Relaxed structures from a DFT study of interstitial H at the Si core of the 90° Shockley partial in SiC (F-43m)

They can include metastable forms and reference structures, such as a clean host or a free molecule. Learned potentials proposed many of the starting structures, and made any amorphous part.

The defect in the dipole's cell (C288HSi288, net moment 1 μB), relaxed in r2SCAN:
577
Lattice="15.0888 -15.1411 0.0158 16.9147 15.1411 -0.0209 0 0 12.3218" pbc="T T T"
C 12.053 -10.414 0.011
Si 13.835 -9.778 0.009
C 8.443 -7.877 0.018
C 13.824 -7.883 0.007
C 19.137 -7.872 0.006
Si 15.609 -7.255 0.007
Si 20.907 -7.259 0.006
Si 10.242 -7.237 0.007
C 15.647 -5.365 0.005
C 20.928 -5.385 0.009
Si 22.7 -4.789 0.024
Si 6.598 -4.693 0.011
Si 17.435 -4.735 0.004
C 22.754 -2.903 0.025
C 27.843 -2.919 0.007
C 6.518 -2.801 0.005
Si 2.863 -2.2 0.006
Si 14.04 -2.197 0
C 2.583 -0.313 0.011
Si 6.03 0.36 0.009
C 16.283 2.211 -0.003
C 27.266 2.158 0.005
C 11.073 2.341 -0.002
Si 18.084 2.842 -0.006
Si 29.041 2.831 -0.007
Si 12.827 2.895 0.002
C 18.156 4.733 0.001
C 23.55 4.684 0.029
C 12.868 4.761 0.008
Si 25.352 5.334 0.005
Si 9.345 5.381 -0.008
Si 14.63 5.375 0.004
Si 19.951 5.355 0.005
C 9.34 7.237 0
C 14.635 7.253 0.007
C 19.967 7.253 0.002
Si 11.104 7.848 0.021
Si 16.399 7.885 0
Si 21.755 7.888 0.007
C 11.08 9.711 0.048
C 16.36 9.772 -0.004
C 21.729 9.79 -0.004
Si 12.826 10.352 0.006
Si 18.123 10.406 -0.008
C 18.022 12.294 -0.017
Si 14.467 12.906 -0.018
Si 10.919 0.495 0.14
Si 23.545 2.757 0.065
Si 24.523 -2.326 0.171
C 25.056 -0.501 0.606
Si 8.825 0.499 1.206
C 26.589 -0.494 1.316
C 13.048 -12.935 1.546
Si 14.809 -12.295 1.549
C 14.736 -10.406 1.549
C 20.028 -10.372 1.535
Si 16.504 -9.771 1.548
C 11.131 -7.884 1.549
C 16.491 -7.885 1.547
C 21.776 -7.891 1.544
Si 12.932 -7.254 1.548
Si 18.262 -7.252 1.546
C 12.97 -5.354 1.547
C 18.294 -5.371 1.545
C 7.551 -5.29 1.548
Si 20.068 -4.756 1.548
Si 9.369 -4.652 1.514
Si 14.776 -4.73 1.546
C 20.152 -2.871 1.54
C 14.887 -2.838 1.545
C 9.413 -2.72 1.461
Si 11.349 -2.15 1.526
Si 16.703 -2.204 1.538
C 22.174 -0.383 1.489
C 16.951 -0.319 1.521
Si 3.427 0.338 1.534
Si 18.77 0.31 1.496
Si 30.167 0.311 1.51
C 3.25 2.228 1.529
C 13.655 2.22 1.542
C 18.966 2.2 1.528
C 8.453 2.309 1.484
Si 15.432 2.849 1.541
Si 20.798 2.805 1.533
Si 4.975 2.902 1.513
Si 10.206 2.94 1.534
C 15.499 4.736 1.543
C 20.849 4.711 1.543
C 26.244 4.669 1.54
C 10.221 4.789 1.544
Si 6.698 5.391 1.518
Si 11.991 5.377 1.548
Si 17.277 5.367 1.541
C 17.29 7.258 1.541
C 22.668 7.256 1.549
Si 13.747 7.87 1.548
Si 19.07 7.889 1.54
C 13.712 9.747 1.549
C 19.037 9.784 1.535
Si 15.46 10.393 1.536
Si 20.815 10.427 1.534
C 15.366 12.279 1.523
Si 17.103 12.929 1.522
C 16.88 14.821 1.516
Si 11.131 -9.801 1.553
Si 23.546 -7.298 1.553
Si 7.546 -7.226 1.56
C 23.542 -5.449 1.56
Si 25.291 -4.841 1.626
C 3.811 -2.82 1.553
Si 21.926 -2.274 1.554
Si 26.964 -2.331 1.555
Si 5.591 -2.149 1.559
C 5.245 -0.27 1.56
C 11.786 -0.301 1.576
Si 13.525 0.328 1.553
Si 26.268 2.729 1.552
Si 22.656 5.331 1.568
C 11.988 7.24 1.558
C 25.263 -2.997 1.715
C 24.385 2.108 1.656
Si 23.921 0.232 1.869
C 9.151 -0.272 2.95
Si 8.616 -2.087 3.042
C 29.274 -0.337 3.01
Si 21.344 0.268 3.019
Si 27.399 0.265 2.963
Si 7.579 2.91 3.03
C 15.709 -12.927 3.088
Si 17.458 -12.286 3.091
C 12.05 -10.421 3.089
C 17.393 -10.403 3.088
Si 13.833 -9.782 3.088
Si 19.147 -9.762 3.084
C 8.443 -7.879 3.097
C 13.824 -7.887 3.087
C 19.132 -7.891 3.085
Si 15.608 -7.256 3.086
Si 20.896 -7.278 3.084
Si 10.237 -7.227 3.086
C 15.648 -5.367 3.085
C 20.904 -5.42 3.087
C 10.259 -5.297 3.076
Si 22.67 -4.848 3.093
Si 12.086 -4.705 3.085
Si 17.433 -4.736 3.084
Si 6.653 -4.628 3.092
C 22.677 -3.022 3.09
C 27.846 -2.905 3.102
C 12.177 -2.812 3.089
C 17.539 -2.848 3.08
C 6.645 -2.653 3.087
Si 2.86 -2.2 3.087
Si 14.036 -2.189 3.088
Si 19.329 -2.224 3.078
C 2.611 -0.306 3.084
C 14.329 -0.308 3.1
C 19.552 -0.336 3.056
Si 0.811 0.322 3.07
Si 10.934 0.338 3.095
Si 16.124 0.323 3.08
Si 5.858 0.49 3.128
C 11.027 2.236 3.07
C 16.295 2.212 3.077
C 21.662 2.157 3.097
C 27.242 2.164 3.065
C 5.816 2.331 3.069
Si 18.093 2.841 3.073
Si 29.03 2.82 3.06
Si 12.802 2.854 3.081
C 12.851 4.735 3.086
C 18.163 4.736 3.079
C 23.547 4.684 3.129
C 7.578 4.776 3.054
Si 25.352 5.331 3.087
Si 9.339 5.393 3.077
Si 14.622 5.362 3.083
Si 19.959 5.359 3.083
C 9.335 7.247 3.084
C 14.63 7.244 3.086
C 19.978 7.266 3.08
Si 11.106 7.843 3.103
Si 16.396 7.881 3.081
Si 21.773 7.908 3.085
C 11.089 9.696 3.13
C 16.358 9.769 3.077
C 21.763 9.834 3.075
Si 12.825 10.356 3.095
Si 18.121 10.405 3.073
C 18.02 12.295 3.063
Si 14.462 12.915 3.055
Si 23.534 2.759 3.185
Si 24.357 -2.35 3.267
H 7.263 0.195 3.306
C 23.846 -0.515 3.731
C 22.307 -0.503 4.405
C 26.732 -0.381 4.548
C 13.035 -12.938 4.622
Si 14.804 -12.3 4.628
C 14.733 -10.41 4.629
C 20.029 -10.367 4.632
Si 11.149 -9.779 4.63
Si 16.502 -9.774 4.629
C 11.141 -7.871 4.625
C 16.489 -7.888 4.627
C 21.778 -7.886 4.624
Si 18.259 -7.256 4.625
Si 23.547 -7.287 4.64
Si 7.545 -7.226 4.637
Si 12.937 -7.248 4.626
C 12.974 -5.353 4.623
C 18.289 -5.378 4.625
C 23.544 -5.432 4.646
C 7.551 -5.292 4.633
Si 20.062 -4.769 4.625
Si 9.37 -4.657 4.63
Si 14.778 -4.729 4.625
C 20.138 -2.895 4.622
C 3.808 -2.826 4.622
C 14.891 -2.841 4.624
C 9.413 -2.724 4.637
Si 21.908 -2.33 4.612
Si 26.958 -2.274 4.632
Si 11.331 -2.155 4.648
Si 16.704 -2.204 4.622
Si 5.579 -2.141 4.622
C 16.95 -0.319 4.622
Si 3.409 0.337 4.645
Si 13.482 0.328 4.644
Si 18.749 0.314 4.604
Si 30.147 0.309 4.57
Si 8.659 0.524 4.59
C 3.25 2.23 4.621
C 13.649 2.217 4.623
C 18.954 2.205 4.618
C 8.437 2.345 4.581
Si 15.431 2.846 4.618
Si 20.779 2.82 4.621
Si 26.338 2.808 4.637
Si 4.976 2.908 4.626
Si 10.208 2.922 4.606
C 15.498 4.734 4.622
C 20.842 4.721 4.627
C 26.279 4.714 4.622
C 10.22 4.781 4.611
Si 22.649 5.343 4.649
Si 6.7 5.394 4.6
Si 11.99 5.374 4.628
Si 17.278 5.365 4.62
C 11.989 7.238 4.64
C 17.291 7.256 4.62
C 22.666 7.263 4.63
Si 13.749 7.867 4.628
Si 19.071 7.887 4.62
C 13.716 9.741 4.628
C 19.037 9.782 4.613
Si 15.461 10.395 4.616
Si 20.815 10.425 4.613
C 15.367 12.285 4.602
Si 17.106 12.931 4.601
C 16.882 14.824 4.583
Si 25.3 -4.829 4.685
C 25.277 -2.977 4.74
C 5.175 -0.271 4.662
C 11.68 -0.294 4.674
C 24.557 2.142 4.741
Si 24.988 0.258 4.954
C 7.805 -0.293 6.036
Si 21.517 0.259 6.049
Si 8.323 -2.147 6.121
C 19.64 -0.339 6.104
C 29.357 -0.34 6.125
Si 27.565 0.264 6.081
C 21.693 2.158 6.138
C 5.873 2.262 6.149
Si 7.583 2.946 6.127
C 7.579 4.796 6.14
C 18.028 12.299 6.144
Si 14.468 12.907 6.143
C 15.706 -12.927 6.17
Si 17.454 -12.284 6.173
C 12.053 -10.413 6.172
C 17.394 -10.398 6.169
Si 13.836 -9.777 6.171
Si 19.147 -9.745 6.166
C 8.443 -7.877 6.178
C 13.824 -7.883 6.169
C 19.138 -7.872 6.166
Si 15.609 -7.254 6.168
Si 20.907 -7.257 6.165
Si 10.242 -7.238 6.167
C 15.647 -5.364 6.167
C 20.928 -5.384 6.168
C 10.274 -5.326 6.156
Si 22.701 -4.789 6.185
Si 6.6 -4.691 6.171
Si 12.095 -4.716 6.165
Si 17.434 -4.735 6.165
C 22.754 -2.903 6.185
C 27.844 -2.918 6.168
C 6.523 -2.799 6.165
C 12.204 -2.83 6.165
C 17.542 -2.846 6.162
Si 2.872 -2.196 6.17
Si 14.041 -2.196 6.165
Si 19.34 -2.222 6.154
C 2.614 -0.309 6.189
C 14.316 -0.316 6.17
Si 0.806 0.322 6.162
Si 16.106 0.322 6.157
Si 6.053 0.374 6.163
Si 10.87 0.503 6.215
C 16.285 2.211 6.16
C 27.266 2.159 6.166
C 11.073 2.352 6.153
Si 18.084 2.843 6.156
Si 23.545 2.757 6.226
Si 29.041 2.831 6.154
Si 12.827 2.894 6.161
C 18.157 4.734 6.162
C 23.55 4.685 6.19
C 12.87 4.762 6.166
Si 25.352 5.334 6.166
Si 9.347 5.389 6.154
Si 14.631 5.376 6.164
Si 19.952 5.356 6.166
C 9.34 7.242 6.161
C 14.637 7.254 6.167
C 19.968 7.255 6.163
Si 11.105 7.851 6.182
Si 16.401 7.887 6.161
Si 21.756 7.89 6.168
C 11.081 9.714 6.209
C 16.362 9.774 6.157
C 21.731 9.793 6.157
Si 12.827 10.354 6.167
Si 18.126 10.409 6.153
Si 24.523 -2.325 6.331
C 25.056 -0.501 6.767
Si 8.795 0.507 7.403
C 26.589 -0.494 7.477
C 9.411 -2.736 7.625
C 8.444 2.326 7.649
C 13.05 -12.935 7.707
Si 14.811 -12.295 7.71
C 14.737 -10.406 7.71
C 20.03 -10.367 7.696
Si 11.131 -9.802 7.714
Si 16.505 -9.771 7.709
C 11.131 -7.885 7.71
C 16.492 -7.885 7.708
C 21.776 -7.882 7.704
Si 12.931 -7.253 7.711
Si 18.263 -7.252 7.707
Si 23.547 -7.295 7.715
Si 7.545 -7.228 7.721
C 12.969 -5.354 7.711
C 18.294 -5.371 7.706
C 23.543 -5.447 7.722
C 7.549 -5.294 7.709
Si 20.069 -4.756 7.708
Si 9.369 -4.661 7.676
Si 14.775 -4.73 7.709
C 20.153 -2.871 7.702
C 3.822 -2.812 7.715
C 14.885 -2.839 7.71
Si 21.926 -2.274 7.715
Si 26.964 -2.33 7.716
Si 16.701 -2.206 7.702
Si 5.606 -2.139 7.727
Si 11.34 -2.148 7.683
C 22.175 -0.383 7.651
C 11.729 -0.294 7.714
C 16.946 -0.32 7.69
Si 3.477 0.344 7.722
Si 13.487 0.326 7.706
Si 18.768 0.309 7.661
Si 30.169 0.312 7.67
C 3.258 2.23 7.694
C 13.648 2.217 7.701
C 18.965 2.199 7.69
Si 26.268 2.729 7.713
Si 15.426 2.847 7.701
Si 20.797 2.804 7.695
Si 4.98 2.905 7.682
Si 10.204 2.939 7.689
C 15.497 4.735 7.704
C 20.848 4.71 7.704
C 26.243 4.669 7.7
C 10.22 4.791 7.703
Si 22.655 5.33 7.729
Si 6.697 5.404 7.678
Si 11.99 5.377 7.706
Si 17.276 5.367 7.702
C 11.989 7.241 7.718
C 17.291 7.259 7.702
C 22.668 7.255 7.71
Si 13.748 7.871 7.709
Si 19.071 7.891 7.701
C 13.713 9.748 7.71
C 19.04 9.788 7.696
Si 15.461 10.394 7.697
Si 20.82 10.432 7.696
C 15.368 12.28 7.684
Si 17.106 12.93 7.683
C 16.883 14.821 7.675
Si 25.292 -4.84 7.787
C 5.328 -0.252 7.761
C 24.385 2.108 7.817
C 25.263 -2.996 7.876
Si 23.922 0.232 8.03
C 9.093 -0.282 9.098
Si 27.398 0.265 9.123
C 15.711 -12.927 9.249
C 17.394 -10.403 9.249
Si 13.833 -9.782 9.249
Si 19.149 -9.761 9.246
C 13.824 -7.887 9.248
C 19.132 -7.889 9.247
Si 15.609 -7.257 9.247
Si 20.896 -7.275 9.246
Si 10.237 -7.229 9.248
C 15.648 -5.368 9.246
C 20.905 -5.418 9.249
C 10.258 -5.301 9.237
Si 12.082 -4.702 9.248
Si 17.434 -4.737 9.245
C 17.54 -2.85 9.242
Si 2.862 -2.198 9.247
Si 14.025 -2.191 9.249
Si 19.329 -2.225 9.239
Si 8.6 -2.107 9.197
C 2.616 -0.307 9.241
C 19.553 -0.337 9.218
C 29.273 -0.337 9.168
Si 0.816 0.323 9.228
Si 10.87 0.345 9.244
Si 16.103 0.322 9.242
Si 21.345 0.268 9.18
C 11.016 2.234 9.225
C 16.287 2.21 9.239
C 27.241 2.164 9.225
C 5.821 2.351 9.234
Si 18.088 2.839 9.234
Si 29.029 2.82 9.221
Si 12.791 2.852 9.237
Si 7.575 2.952 9.193
C 12.847 4.733 9.246
C 18.16 4.734 9.24
C 7.579 4.803 9.214
Si 25.352 5.33 9.248
Si 9.344 5.397 9.239
Si 14.619 5.36 9.244
Si 19.957 5.358 9.243
C 9.339 7.25 9.246
C 14.629 7.242 9.247
C 19.977 7.264 9.241
Si 16.395 7.881 9.242
Si 21.771 7.906 9.246
C 16.358 9.769 9.238
C 21.761 9.83 9.236
Si 18.122 10.405 9.234
C 18.022 12.295 9.224
Si 14.462 12.915 9.216
Si 17.461 -12.286 9.253
C 12.049 -10.421 9.25
C 8.442 -7.881 9.258
Si 22.67 -4.848 9.255
Si 6.651 -4.635 9.255
C 22.678 -3.021 9.251
C 27.846 -2.905 9.263
C 12.165 -2.803 9.255
C 6.642 -2.666 9.252
C 14.289 -0.308 9.264
C 21.661 2.156 9.258
Si 23.534 2.758 9.346
C 23.547 4.683 9.29
Si 11.107 7.844 9.264
C 11.09 9.697 9.291
Si 12.825 10.356 9.256
Si 24.358 -2.35 9.429
Si 6.013 0.5 9.371
C 23.847 -0.515 9.893
Si 8.1 0.508 10.443
C 22.308 -0.503 10.566
C 26.732 -0.381 10.708
Si 30.144 0.309 10.727
C 8.437 2.318 10.725
C 16.875 14.822 10.737
C 13.034 -12.938 10.782
Si 14.803 -12.3 10.787
C 14.732 -10.41 10.79
C 20.028 -10.365 10.796
Si 11.149 -9.779 10.791
Si 16.502 -9.774 10.789
C 11.14 -7.871 10.787
C 16.489 -7.889 10.788
C 21.778 -7.883 10.788
Si 18.259 -7.257 10.786
Si 23.547 -7.287 10.802
Si 7.544 -7.23 10.799
Si 12.936 -7.247 10.787
C 12.974 -5.351 10.783
C 18.289 -5.378 10.787
C 23.544 -5.432 10.808
C 7.548 -5.298 10.795
Si 20.062 -4.769 10.787
Si 25.3 -4.829 10.846
Si 9.365 -4.661 10.79
Si 14.778 -4.73 10.785
C 20.139 -2.895 10.783
C 3.801 -2.832 10.782
C 14.889 -2.841 10.782
C 9.401 -2.734 10.793
Si 21.909 -2.33 10.773
Si 26.958 -2.274 10.793
Si 11.299 -2.153 10.813
Si 16.702 -2.206 10.781
Si 5.57 -2.145 10.786
C 5.154 -0.282 10.831
C 16.943 -0.32 10.777
Si 3.408 0.334 10.799
Si 13.441 0.338 10.806
Si 18.746 0.313 10.762
C 3.249 2.228 10.783
C 13.639 2.22 10.782
C 18.952 2.204 10.777
Si 15.425 2.845 10.778
Si 20.778 2.819 10.782
Si 26.338 2.808 10.798
Si 4.975 2.908 10.784
Si 10.196 2.897 10.765
C 15.494 4.733 10.783
C 20.841 4.72 10.788
C 26.279 4.713 10.783
C 10.216 4.763 10.774
Si 22.648 5.342 10.81
Si 6.699 5.398 10.764
Si 11.984 5.366 10.789
Si 17.275 5.363 10.781
C 11.986 7.232 10.801
C 17.289 7.254 10.781
C 22.664 7.26 10.791
Si 13.747 7.864 10.789
Si 19.069 7.885 10.781
C 13.714 9.739 10.789
C 19.034 9.779 10.774
Si 15.459 10.394 10.776
Si 20.812 10.421 10.774
C 15.364 12.284 10.762
Si 17.103 12.93 10.76
C 25.278 -2.977 10.901
C 11.582 -0.27 10.852
C 24.558 2.142 10.902
Si 24.988 0.258 11.115
C 7.812 -0.28 12.161
Si 21.517 0.259 12.209
Si 27.564 0.263 12.242
C 15.701 -12.927 12.329
Si 17.45 -12.284 12.33
C 17.392 -10.398 12.33
Si 19.146 -9.745 12.327
C 10.273 -5.324 12.318
Si 12.093 -4.714 12.324
C 12.2 -2.824 12.321
C 17.543 -2.846 12.321
Si 19.341 -2.222 12.314
Si 8.316 -2.133 12.269
C 14.308 -0.315 12.318
C 19.64 -0.339 12.261
C 29.357 -0.34 12.285
Si 0.79 0.32 12.315
Si 16.103 0.322 12.309
C 21.693 2.158 12.299
C 5.871 2.255 12.309
Si 7.589 2.927 12.278
C 7.579 4.783 12.299
